First-principles data

[DFT (r2SCAN)] Au4Cu2La3 [C2/m]: average Bader charge of La = 1.62 e, average Bader charge of Cu = -0.29 e, average Bader charge of Au = -1.07 e
[r2SCAN+rVV10] GaBiCs2Br6 [I4/m]: mean Cs Bader volume = 42.1 Å³, mean Bi Bader volume = 22.0 Å³, mean Ga Bader volume = 19.4 Å³, mean Br Bader volume = 40.7 Å³
[r2SCAN+rVV10] Pb2O2HI [C2/m]: effective hole mass parallel to b = 0.35 mₑ, hole eff. mass (c direction) = 20 mₑ
[DFT (r2SCAN)] MgCa4Sr3 [P4/mmm] (remark: metallic, and in good metals electrons carry most of the heat): bulk/shear modulus ratio = 1.85, speed of longitudinal sound waves = 3.69 km s⁻¹, shear-wave speed cs = 2.07 km s⁻¹, vm = 2.30 km s⁻¹, TD = 193 K, minimum lattice contribution to the thermal conductivity = 0.34 W/m-K
[DFT (r2SCAN)] Al9Pt2Ba [I4_1/amd]: Ba 5d PDOS at EF (states/eV/Ba atom) = 0.41, Pt 5d PDOS at EF (states/eV/Pt atom) = 0.16, Al 3p PDOS at EF (states/eV/Al atom) = 0.24
[r2SCAN+U] Cu2Sr3O4Cl2 [I4/mmm]: first-neighbor distance r(Cu–O) = 1.97 Å, first-neighbor distance r(Sr–O) = 2.59 Å, first-neighbor distance r(Cu–Cl) = 2.88 Å
[r2SCAN+rVV10] InSb [P4_2/mnm]: Sb quadrupolar coupling constant CQ (absolute value) = 7.80 MHz, max. NQR freq. (Sb) = 2.33 MHz
[DFT (r2SCAN)] Y3S4 [C2/m]: width of the hyperbolic region = 0.15 eV, mean imaginary part of the interband dielectric function from 800 to 2500 nm = 3.5
[DFT (r2SCAN)] CuIr3Ti4 [Fmmm] (remark: metallic, and in good metals electrons carry most of the heat): bulk/shear modulus ratio = 3.31, speed of longitudinal sound waves = 5.08 km s⁻¹, shear-wave speed cs = 2.36 km s⁻¹, vm = 2.66 km s⁻¹, TD = 323 K, minimum lattice contribution to the thermal conductivity = 0.91 W/m-K
[DFT (r2SCAN)] IrMg2Li [Fm-3m]: formation energy = -0.35 eV atom⁻¹
[DFT (r2SCAN)] SnK2Cl2F4 [I4/mmm]: stiffness matrix element C11 = 29.8 GPa, stiffness matrix element C12 = 9.5 GPa, stiffness matrix element C13 = 15.0 GPa, stiffness matrix element C33 = 34.7 GPa, stiffness matrix element C44 = 3.6 GPa, stiffness matrix element C66 = 3.2 GPa
[DFT (r2SCAN)] AlIn2PdRh2Zr3 [Amm2]: reflectance at 450 nm = 52 %, reflectance at 550 nm = 56 %, reflectance at 633 nm = 55 %, reflectance at 650 nm = 56 %